First-principles data

At the DFT (r2SCAN) level, SnTe₅ (P2/m, #10) shows a D_calc of 6.33 g/cm^3, an energy above the convex hull of competing phases of 54 meV/atom, an atomization energy per atom of 2.47 eV/atom and a D(EF) of 0.39 per eV per atom.